thermal atomic layer deposition of Ir on Ir(111) from Ir(CH$_2$CHCH$_2$)$_3$ and HCHO, with Ir(CH$_2$CHCH$_2$)$_3$ dosed first, doses: 10 Pa for 2 s then 100 Pa for 10 s, with 5 s purges
functional: a mean-field microkinetic model on RPBE//rev-vdW-DF2 (worse than guessing on published processes)
remark: this model missed its lab check; the precursor already loosens a ligand as it lands; the model has no sink for the precursor's carbon, so any that stays limits growth; no growth of Ir, with solid C favoured; that may be false, as this functional puts deposition too far uphill
net Ir growth per cycle (100 °C): 0.00 atoms/nm²